Computed values

## 180° ferroelectric domain wall parallel to (010) in the polar orthorhombic (Pca2_1) phase of HfO2, locally Pbca wall with reversed tetragonal pattern and polar layers in register, biaxial strain -1% across the polar axis
r2SCAN+rVV10 results
mean bond length dav of Hf away from the domain wall: 2.134 Å
average bond length of Hf at the domain wall: 2.132 Å
average Hf bond length at the saddle point of domain-wall motion: 2.122 Å